Calculated properties

## Ga3AlO6 (#146), biaxially strained by -3% in the (0001) plane
MACE-MPA-0 (machine-learned potential) results
strain energy E_s: 26.67 meV per atom
⟨σ_∥⟩ (tension positive): -15.36 GPa

## Mo2Se3Te (P-3m1)
PET-OMat-S+D3(BJ) (machine-learned potential) results
formation energy per atom: -0.56 eV/atom

## SnGeO4 (P-421m)
SevenNet-l3i5 (machine-learned potential) results
volume per atom: 11.2 Å3/atom

## TiSiO4 (P-421m)
PBE results
calculated minimum direct band gap: 1.580 eV

## Ag2Cu3AuSn2 (#6)
PBEsol results
average DOS within approximately ±0.2 eV of the Fermi level: 0.272 states/eV per atom

## zinc-blende HfC (#216)
PBE0@PBE results
remark: doubtful: the step to a band edge, which was taken from another method's bands, may not hold here
calculated minimum direct band gap: 1.691 eV

## Co5Pd (#38), biaxially strained by +3% in the (001) plane
PBEsol results
lattice parameter a: 8.358 Å
lattice constant b: 2.617 Å
unit-cell edge length c: 12.70 Å
mass per unit volume: 9.590 g/cm³
mean NN distance: 2.447 Å
shortest Co nearest-neighbour distance: 2.371 Å

## Ga2AlAs3 (#44), ε_[010] = +1.6%, uniaxial
SevenNet-0 (machine-learned potential) results
volume per atom: 23.9 Å3/atom

## Ga2AlP3 (#44), +4.5% [001]/[100] shear strain
PBE results
mean NN distance: 2.363 Å
shortest Al nearest-neighbour distance: 2.359 Å
d_max from Al to its first coordination shell: 2.404 Å

## Ta4WC5 (R-3m)
r2SCAN results
calculated energy band gap: 0.00 eV

## cubic ZnS
PBEsol results
calculated minimum direct band gap: 1.880 eV
experimental value: band gap 3.6 eV (sphalerite)

## MoPb2 (#181), ε_[1-100] = -2.25%, uniaxial
PBEsol results
strain energy E_s: 4.362 meV per atom
uniaxial stress σ (positive in tension): -2.970 GPa

## KLi2AsO4 (#121)
PBEsol results
remark: without LO-TO splitting
ω_max(Γ): 771 cm-1

## InTe (#58)
AM05 results
remark: doubtful: it relaxed to a cell whose proportions differ from the given one's by over 8%
formation energy per atom: -0.28 eV/atom
experimental value: InTe (I4/mcm): formation enthalpy -17.2 kcal/mol (298 K)

## PbSi5N8 (Pm)
PET-MAD-S 1.6 (machine-learned potential) results
lowest ω_opt(Γ) (< 0 if imaginary): 63.13 cm-1

## GaAlB2N4 (#8), biaxially strained by -1% in the (100) plane
r2SCAN results
volume per atom: 8.2 Å3/atom